## Au₂CuSe₄Ta (P-42m)
DFT (PBE) results
volume: 27.0 Å³/atom

## F₃H₃K₂Mg₂ (R-3m), start: r²SCAN
GW (G0W0 from r2SCAN) results
theoretical band gap: 7.84 eV

## Pd3Hg2S2 (R-3m)
r2SCAN meta-GGA results
theoretical band gap: 0.00 eV

## As₂Li₂Si (I-42d)
r2SCAN+rVV10 results
net magnetic moment: 0.00 μB/atom

## L21 InPd₂Zr
r2SCAN, harmonic results
lowest optical phonon at Γ (negative if imaginary) by r2SCAN: 72 cm⁻¹
highest phonon at Γ without the LO shift by r2SCAN: 167 cm⁻¹
lowest phonon among the waves that double the cell (negative if imaginary) by r2SCAN: 47 cm⁻¹
frequency of the most imaginary phonon by r2SCAN (negative, or 0 if there is none): 0 cm⁻¹
top of the phonon spectrum by r2SCAN: 187 cm⁻¹
mean phonon frequency by r2SCAN: 113 cm⁻¹

## BInO₂ (P6₃/m)
r2SCAN meta-GGA results
net magnetic moment: 0.00 μB/atom

## melilite-type Be₂F₇LiNa₂
DD-RSH-CAM results
theoretical band gap: 14.72 eV

## RbCa(N3)2Br (Cmmm)
r2SCAN meta-GGA results
highest vibration at Γ, without the longitudinal shift: 2171 cm⁻¹
strongest Raman line between 120 and 400 cm⁻¹: 163 cm⁻¹
scattering efficiency of the strongest Raman line between 120 and 400 cm⁻¹: 323.6 10⁻⁹ per cm and steradian
scattering efficiency of all the Raman lines between 120 and 400 cm⁻¹, longitudinal ones aside: 332.4 10⁻⁹ per cm and steradian
share of the strongest Raman line between 120 and 400 cm⁻¹ in the spectrum's area: 41 %

## Cl₂Pt₂Te (Ibam)
r2SCAN+rVV10 results
remark: without LO-TO splitting
highest zone-center phonon frequency: 319 cm-1

## AgTcO2F4 (P-421m), gap: HSE06, wavelength: 589, thickness: 500
r2SCAN with independent particles and HSE06's gap, at long wavelengths results
long-wave refractive index by independent particles: 1.96
long-wave birefringence by independent particles: 0.024

## ZrCl₄ (zirconium(IV) chloride) (Fdd2)
r2SCAN+rVV10 results
formation energy: -2.13 eV/atom
measured: ZrCl4 (P2/c): formation enthalpy = -231.9 kcal/mol (298 K)

## H₁₆Mg₅Ni₄Tb₃ (R3), element: Ni
r2SCAN, with a core hole results
mean Ni 2p3/2 binding energy with a core hole: 853.94 eV
range of the Ni 2p3/2 binding energies over the sites: 0.08 eV

## RuOsSi2 (Fm-3m)
DFT (PBEsol) results
product of λ and the phonons' mean square energy: 106 meV²
logarithmic mean energy of the phonons that couple: 18.1 meV

## AsPtZn (F-43m)
r2SCAN meta-GGA results
volume: 17.6 Å³/atom

## Cu₂PrSi₂ (I4/mmm)
phonons alone in r2SCAN, at 300 K results
mean free path of electrons at 300 K in r2SCAN: 16.2 nm

## MoSTe (P6₃mc)
derived from a calculation of effective masses (r2SCAN on HSE06+D3's structure, without spin-orbit coupling) results
mean hole mass within the layers in r2SCAN: 0.65 mₑ

## NaSe₃YZn (Cmcm)
r2SCAN+rVV10 results
density-of-states mass of the electrons: 0.85 mₑ
electron mass in the lightest direction: 0.30 mₑ
electron mass in the heaviest direction: 1.11 mₑ
electrons' distance to the next band at their edge: 0.36 eV
density-of-states mass of the holes: 2.74 mₑ
hole mass in the lightest direction: 0.52 mₑ

## Al₂GaSc (P4/mmm), wavelength: 633, thickness: 10
DFT (PBE) results
least plasma energy over polarisations: 5.82 eV
reflectance at 633 nm: 67 %
plasmonic quality −ε1/ε2 at 633 nm: 0.00
lightness L*: 87
redness a*: -3
yellowness b*: 3

## NaBF₄ (sodium fluoroborate) (I4₁/a)
a learned potential, harmonic, on a structure that the potential relaxed and DFT didn't results
lowest optical phonon at Γ (negative if imaginary) by a learned potential: 102 cm⁻¹
highest phonon at Γ without the LO shift by a learned potential: 1133 cm⁻¹
lowest phonon among the waves that double the cell (negative if imaginary) by a learned potential: 36 cm⁻¹
most imaginary phonon (negative, or 0 if there is none) by a learned potential: 0 cm⁻¹
top of the phonon spectrum by a learned potential: 1203 cm⁻¹
mean phonon frequency by a learned potential: 424 cm⁻¹

## Mg₃MoN₄ (Pmn2₁)
r2SCAN with independent particles and HSE06's gap, at 589 nm results
birefringence at 589 nm, if that lies below the direct gap: 0.032
refractive index at 589 nm, if that lies below the direct gap: 2.37

## SrBeF₄ (strontium fluoroberyllate) (Pna2₁)
r2SCAN meta-GGA results
electronic permittivity: 2.11
lowest optical vibration at Γ: 71 cm⁻¹
highest vibration at Γ, with the longitudinal shift: 958 cm⁻¹

## SmSCl (Pmmn)
r2SCAN+rVV10 results
formation energy: -2.52 eV/atom

## Br₂Cd₃I₄ (Pmmn)
r2SCAN meta-GGA results
electronic permittivity: 4.51

## Lu₄Pt₃Si (Pmn2₁)
r2SCAN, from the Fermi surface results
mean plasma frequency: 1.63 eV